oxidative addition reaction Ir(CH2CHCH2)(CO)2 + NH3 → IrH(CH2CHCH2)(NH2)(CO)2 in the gas phase by transition-state theory with Eckart tunneling on ωB97M-V//ωB97X-D3(BJ) (remark: this method missed its lab check on rates; may be far slower at low pressure) -> log10 of the bimolecular rate constant in cm³/(molecule·s) at 100 °C (high-pressure limit) -32.8, log10 of the bimolecular rate constant in cm³/(molecule·s) at 200 °C (high-pressure limit) -28.8, log10 of the bimolecular rate constant in cm³/(molecule·s) at 300 °C (high-pressure limit) -26.1, log10 of the bimolecular rate constant in cm³/(molecule·s) at 400 °C (high-pressure limit) -24.1
reaction of SiCl(CH3)3 with CH3OH to form Si(CH3)3(OCH3) and HCl in the gas phase by transition-state theory with Eckart tunneling on CCSD(T)//ωB97X-D3(BJ) (remark: the same calculation in ωB97M-V missed its lab check on rates) -> log10 of the bimolecular rate constant in cm³/(molecule·s) at 100 °C (high-pressure limit) -28.4, log10 of the bimolecular rate constant in cm³/(molecule·s) at 200 °C (high-pressure limit) -25.5, log10 of the bimolecular rate constant in cm³/(molecule·s) at 300 °C (high-pressure limit) -23.5, log10 of the bimolecular rate constant in cm³/(molecule·s) at 400 °C (high-pressure limit) -22.2
MoO2I2 + SiH(CH3)3 → MoH(O)2I + SiI(CH3)3 (gas-phase ligand exchange) by transition-state theory with Eckart tunneling on r2SCAN-D4//ωB97X-D3(BJ) (remark: not checked against measurements) -> log10 of the bimolecular rate constant in cm³/(molecule·s) at 100 °C (high-pressure limit) -27.2, log10 of the bimolecular rate constant in cm³/(molecule·s) at 200 °C (high-pressure limit) -24.6, log10 of the bimolecular rate constant in cm³/(molecule·s) at 300 °C (high-pressure limit) -22.9, log10 of the bimolecular rate constant in cm³/(molecule·s) at 400 °C (high-pressure limit) -21.7
the gas-phase ligand exchange Ru(C2H5)Cp(CO)2 + Si2H6 → RuHCp(CO)2 + CH3CH2SiH2SiH3 by transition-state theory with Eckart tunneling on PW6B95-D3(BJ)//ωB97X-D3(BJ) (remark: not checked against measurements; part of the path wasn't followed, so the barrier may be higher) -> log10 of the bimolecular rate constant in cm³/(molecule·s) at 100 °C (high-pressure limit) -38.5, log10 of the bimolecular rate constant in cm³/(molecule·s) at 200 °C (high-pressure limit) -33.5, log10 of the bimolecular rate constant in cm³/(molecule·s) at 300 °C (high-pressure limit) -30.2, log10 of the bimolecular rate constant in cm³/(molecule·s) at 400 °C (high-pressure limit) -27.9